DFT results

Calculations on a F interstitial next to a Cl dopant on an O site in m-ZrO₂ (charge +1, spin 1/2, on the O site with 3 Zr at a mean 2.09 Å, about C1 symmetry, nucleus: Zr with 7 O at 2.04 to 2.36 Å and 1 Cl at 2.92 Å, 2.18 Å from the atom with the most spin) with hybrid DFT (HSE06) (remark: this charge is never the stable one; the isotropic part is numerically unsure by about 3 MHz; the isotropic part lacks core polarization) yield a ⁹¹Zr isotropic hyperfine coupling constant of 7.79 MHz.

Calculations on W on Hf's site in HfZrO4 (Pc) (polar orthorhombic phase, Hf and Zr in alternate (001) planes, charge -2, spin 1, about C1 symmetry, nucleus: Zr with 7 O at 2.06 to 2.33 Å and 1 W at 2.87 Å, 2.87 Å from the atom with the most spin) with DD-PBE0 on HSE06 geometries (remark: hardly checked against measurements for such a metal; this charge is never the stable one; the isotropic part is numerically unsure by about 3 MHz; the isotropic part lacks core polarization) yield a ⁹¹Zr isotropic hyperfine coupling constant of 0.07 MHz.